Calculated properties

[HSE06+D3] monoclinic Bi2S2Te (C2/m, monoclinic): lattice parameter a = 7.166 Å, lattice constant b = 4.138 Å, lattice parameter c = 10.13 Å, ρ = 6.935 g cm⁻³, average nearest-neighbour interatomic distance = 2.829 Å, average nearest-neighbor distance around S (CN = 3) = 2.733 Å
[HSE06] InAl2BAs4 (R3m), neutral As-on-Al antisite (site 2 of 2), 32-atom cell: computed E_gap (HOMO-LUMO) = 0.000 eV
[AM05] tetragonal V2Cr3 (I4/mmm, tetragonal), neutral vacant Cr site (14-fold site), vanadium-rich, 25 atoms/cell (remark: doubtful: it includes the strain energy of another functional's geometry): E_f = 3.5 eV
[HSE03] CsCl-type cobalt monoaluminide, Cu-on-Co substitution, sublattice concentration 1/16: average DOS within approximately ±0.4 eV of the Fermi level = 0.274 states/eV per atom
[HSE12s] LN-type zinc tin trioxide, Be-on-Zn substitution, sublattice concentration 1/8: computed largest E_g near the Fermi energy = 3.666 eV, computed E_gap (HOMO-LUMO) = 3.666 eV [measured: undoped ZnSnO3 (R3c): band gap 3.4 eV]
[r2SCAN] In5Te2Se2S (R3m) (remark: without LO-TO splitting): highest-frequency Γ mode without LO–TO splitting = 161 cm^-1
[r2SCAN+rVV10] cubic CuAuSn (F-43m, cubic), neutral Sn-on-Au antisite, 24-atom simulation cell, with respect to the elemental phases (remark: doubtful: it includes the strain energy of another functional's geometry): E_f = 0.1 eV
[r2SCAN+rVV10] trigonal sodium hexafluorostannate(IV) (P-31m, trigonal), Mg-on-Na substitution, sublattice concentration 1/6: substitution energy E_sub = 0.4 eV
[r2SCAN] hexagonal FeAl6Ge2 (P-62m, hexagonal): computed bandgap energy = 0.0 eV
[r2SCAN] tetragonal Cs2GeCl5Br (I4mm, tetragonal), (100)-oriented surface, 14.7 Å slab: ionisation energy = 7.0 eV
[PBEsol] Fe5Ge (P-3m1): lattice parameter a = 3.975 Å, lattice parameter c = 4.876 Å, ρ = 8.755 g cm⁻³, average nearest-neighbour interatomic distance = 2.411 Å, minimum nearest-neighbour distance = 2.399 Å
[PBEsol] AgCu6In (P-6m2), neutral H interstitial, 24-atom cell: average DOS within approximately ±0.4 eV of the Fermi level = 0.256 states/eV per atom
[r2SCAN] monoclinic Au2Pd3Sn2 (C2/m, monoclinic), (001)-oriented surface, 19.6 Å slab: average DOS within approximately ±0.2 eV of the Fermi level = 0.377 states/eV per atom
[SevenNet-l3i5 (machine-learned potential)] cubic RhCoZnAl (F-43m, cubic): lowest optical phonon frequency at Γ (imaginary shown as negative) = 165.7 cm^-1
[r2SCAN+SOC] Hf3ZnGa3 (C2/m), (100) surface, 9.5 Å film: WF = 4.0 eV
[r2SCAN] hexagonal SrCaGe (P-62m, hexagonal), (10-10)-oriented surface, 20.8 Å slab (remark: doubtful): WF = 2.2 eV